Computed values

At the rVV10 level, orthorhombic CuSiO3 in Pmma, orthorhombic (+3% [010] uniaxial strain, lateral dimensions fixed) (remark: not the ground state; without LO-TO splitting) shows a maximum zone-center phonon frequency (no LO-TO splitting) of 1012 1/cm.